First-principles data

3R-silver indium oxide, -1.2% strain applied along the [1-100] axis by HSEsol -> lowest zone-centre optic mode frequency (negative when imaginary) 83.77 1/cm
ZrSn3S7Se in P3m1, +2.25% shear strain between [11-20] and [1-100] by HSE06+D3(BJ) -> lowest zone-centre optic mode frequency (negative when imaginary) 22.30 1/cm
TaPt2Cu in Pmmm by PBEsol -> lowest zone-centre optic mode frequency (negative when imaginary) 102.6 1/cm
Zr2MoPd in P4/mmm by r2SCAN -> lowest zone-centre optic mode frequency (negative when imaginary) 92.64 1/cm, basal-plane resistivity due to electron-phonon scattering at 300 K 21.56 micro-ohm cm, phonon-induced electrical resistivity in the c direction at 300 K 22.14 micro-ohm cm, EPC constant λ 0.451, electron mean free path at 300 K 7.619 nm
TaWSe3Te in P3m1 by r2SCAN+D3(BJ) -> lowest zone-centre optic mode frequency (negative when imaginary) 19.99 1/cm
K3Cd2Cl7 in I4/mmm, on the lattice of Rb3Cd2Cl7 by SevenNet-0 (machine-learned potential) -> lowest zone-centre optic mode frequency (negative when imaginary) -33.88 1/cm
InAl4P5 in R3m, +1% biaxial strain parallel to (0001) by PBEsol -> lowest zone-centre optic mode frequency (negative when imaginary) 51.66 1/cm, κ_l,avg (300 K) 30.68 W/mK, basal-plane (⊥ c) lattice thermal conductivity at T = 300 K 39.81 W/mK, κ_l,avg (300 K, no isotope scattering) 30.72 W/mK
MgZrNi2 in Fm-3m, +2.25% [001]/[110] shear strain by HSE06 -> lowest zone-centre optic mode frequency (negative when imaginary) 96.32 1/cm
molybdenum diboride in I41/amd by PBEsol -> lowest zone-centre optic mode frequency (negative when imaginary) 154.5 1/cm, basal-plane resistivity due to electron-phonon scattering at 300 K 20.87 micro-ohm cm, phonon-induced electrical resistivity in the c direction at 300 K 43.51 micro-ohm cm, EPC constant λ 1.202, electron mean free path at 300 K 2.711 nm [experiment: MoB2 (hexagonal, P6/mmm): resistivity = 45 μΩ cm]
Co2NiAl2 in R3m by r2SCAN -> lowest zone-centre optic mode frequency (negative when imaginary) 165.5 1/cm
Mn2FeGe in F-43m by HSE03 (remark: doubtful) -> lowest zone-centre optic mode frequency (negative when imaginary) 138.1 1/cm
LaFe2Ge2 in I4/mmm by rev-vdW-DF2 -> lowest zone-centre optic mode frequency (negative when imaginary) 117.3 1/cm
AgLaYAl in F-43m by HISS -> lowest zone-centre optic mode frequency (negative when imaginary) 70.99 1/cm
B11 TiCu by PET-OMAD-S (machine-learned potential) -> lowest zone-centre optic mode frequency (negative when imaginary) 176.1 1/cm
Ta2SiC in Immm by PET-MAD-S 1.6 (machine-learned potential) -> lowest zone-centre optic mode frequency (negative when imaginary) -94.66 1/cm
Fr2WOCl5 in I4mm, at 2 GPa by PBEsol -> lowest zone-centre optic mode frequency (negative when imaginary) 35.62 1/cm
InSiTe2S in C2, at 2 GPa by HSE06+D3(BJ) -> lowest zone-centre optic mode frequency (negative when imaginary) 34.14 1/cm
CdZn4O5 in R3m by PET-OMAD-S (machine-learned potential) -> lowest zone-centre optic mode frequency (negative when imaginary) 39.82 1/cm, κ_l,avg (300 K) 10.95 W/mK, basal-plane (⊥ c) lattice thermal conductivity at T = 300 K 13.44 W/mK, κ_l,avg (300 K, no isotope scattering) 11.61 W/mK
β-selenium dioxide, +0.8% biaxial strain parallel to (001) by rVV10 -> lowest zone-centre optic mode frequency (negative when imaginary) 24.48 1/cm
CuPb2As3 in Cc, +1.5% biaxial strain in the (010) plane by PBEsol -> lowest zone-centre optic mode frequency (negative when imaginary) 34.34 1/cm
Hf2WPd in P4/mmm, +1.5% strain applied along the [110] axis by PET-OMat-S (machine-learned potential) -> lowest zone-centre optic mode frequency (negative when imaginary) 83.59 1/cm
InGa2AlSb4 in P3m1 by PBEsol -> lowest zone-centre optic mode frequency (negative when imaginary) 29.92 1/cm
Nb3W2Mo in P2/m, +2.25% uniaxial strain along [001], other dimensions held by PBEsol -> lowest zone-centre optic mode frequency (negative when imaginary) 103.9 1/cm
BaSr3Ag4Sb4 in C2/m by PET-OMat-S (machine-learned potential) -> lowest zone-centre optic mode frequency (negative when imaginary) 29.41 1/cm
La2Ni2O3N in Fmmm by MACE-MPA-0 (machine-learned potential) -> lowest zone-centre optic mode frequency (negative when imaginary) -109.7 1/cm
Na2InGaS4 in I-4 by r2SCAN -> lowest zone-centre optic mode frequency (negative when imaginary) 89.83 1/cm, ε_∞ (isotropic average) 4.236, n_∞ (orientational average) 2.058, birefringence (n_e − n_o) 0.012
Mg3Zn2S3Se2 in R3m, -2.25% strain applied along the [1-100] axis by r2SCAN -> lowest zone-centre optic mode frequency (negative when imaginary) 33.44 1/cm
LaPtCuGa in R3m by MACE-MPA-0 (machine-learned potential) -> lowest zone-centre optic mode frequency (negative when imaginary) 58.82 1/cm
Ta2Ti2GeSi in P4mm by SevenNet-0 (machine-learned potential) -> lowest zone-centre optic mode frequency (negative when imaginary) 79.81 1/cm
Mo2CrMn3 in R-3m, +0.5% biaxial strain parallel to (0001) by MACE-MPA-0 (machine-learned potential) -> lowest zone-centre optic mode frequency (negative when imaginary) 50.42 1/cm
SrCaAuAl in Amm2 by PBEsol -> lowest zone-centre optic mode frequency (negative when imaginary) 81.23 1/cm, EPC constant λ 0.489, electron mean free path at 300 K 4.722 nm
rhombohedral indium monoselenide, +4.5% [1-100]/[0001] shear strain by PBEsol+D3 -> lowest zone-centre optic mode frequency (negative when imaginary) 38.83 1/cm